LDA on r²SCAN+rVV10 geometries gives a free-standing (001) film of 6 cation layers cut from θ (C2/m) Al2O3 (indexed on a 11.8 × 2.9 × 5.6 Å cell, 2×1 cell, with 5 H2O taken up on each face per 34 Å² cell) (remark: not checked against measurements) an energy relative to the bulk α (corundum, R-3c) phase and free H2O at 0 K of -201.1 meV per cation and an energy of the crystal that it was cut from relative to the bulk α (corundum, R-3c) phase of 127.8 meV per cation.